Calculations on orthorhombic Cd₃Be₁₂PoTe₁₄ (Imm2) with r2SCAN+rVV10 yield a formation energy per atom of -0.42 eV/atom.
With r²SCAN, we obtain for monoclinic Y₄Pt₉Al₂₇ (C2/m) a formation energy per atom of -0.85 eV/atom.
Calculations on rhombohedral BeCO₃ (R3̄) with r2SCAN+rVV10 yield a formation energy per atom of -2.02 eV/atom. Measurements on BeCO3 (phase not stated) find a formation enthalpy of -245 kcal/mol (298.15 K).
Calculations on monoclinic ordered ZnSnSb₀.₅P₁.₅ (C2) with r2SCAN+rVV10 yield a formation energy per atom of -0.19 eV/atom.
With r2SCAN+rVV10, we obtain for InGa3As3P (Pmn21) a formation energy per atom of -0.41 eV/atom.
With r²SCAN, we obtain for triclinic RbZn₂VMoO₈ (P1̄) a formation energy per atom of -2.14 eV/atom.
With GGA-PBEsol, we obtain for cubic V₃Ni₂Si (Fd3̄m) a formation energy per atom of -0.33 eV/atom.
With r²SCAN, we obtain for TaMo5N9 (Cm) a formation energy per atom of -0.66 eV/atom.